Computed values

La<sub>2</sub>Rh<sub>3</sub>Zn (space group R-3m), neutral Zn-on-Rh antisite defect (Zn<sub>Rh</sub>), 24-atom supercell, referenced to the pure elements by r2SCAN+SOC -> ΔE<sub>f</sub> 0.78 eV
V<sub>2</sub>Al (space group I4/mmm), neutral vanadium-on-Al antisite defect, 27-atom supercell, Al-rich conditions by vdW-DF-cx (remark: doubtful: it includes the strain energy of another functional's geometry) -> ΔE<sub>f</sub> 0.92 eV